Simulation summary

crystal & space group & case & theory & result \\
\hline
ScHBrI & P63mc & - & PET-MAD-S 1.6+D3(BJ) (machine-learned potential) & compression modulus 33 GPa \\
ordered BeSnP1.5As0.5 & C2, No. 5 & (001) plane strained biaxially by +2.4% & DD-r2SCANH & calculated lowest direct band-gap energy E_dir 1.702 eV \\